Calculated properties

crystal; system; method; remark; result
the aqueous cleavage of the Si-O bond of Si(CH3)-O at a corner of the cage Si4O6, whose other corners bear H (a cluster model of a low-k organosilicate) by F⁻; 3 further explicit waters, etchant at 1 mol/L, associative path; ωB97M-V/SMD//B3LYP-D4; this method missed its lab check; "gas-phase electronic contribution to the activation free energy at 25 °C -61.7 kJ mol⁻¹; ΔΔG‡_solv (continuum model, 25 °C) 39.8 kJ mol⁻¹; ZPE contribution to ΔG‡ at 25 °C 8.0 kJ mol⁻¹; thermal enthalpy correction to ΔG‡ (excluding ZPE) at 25 °C 0.4 kJ mol⁻¹; −TΔS‡ at 25 °C 55.5 kJ mol⁻¹"
bilayer of MoSSe (Se-Mo-S from the bottom) on WSe2 with its upper layer shifted 5/12 of the cell's long diagonal from AbA AbA stacking; sites lettered from the bottom, anions in capitals, strained to a common lattice, AbA BcB is at 1/3; r2SCAN+rVV10; not checked against measurements; "stacking energy relative to AbA BcB 7.92 meV per unit cell; vdW gap d_vdW (atomic plane to atomic plane) 3.352 angstrom; ΔV (top vacuum − bottom vacuum) -786.3 mV"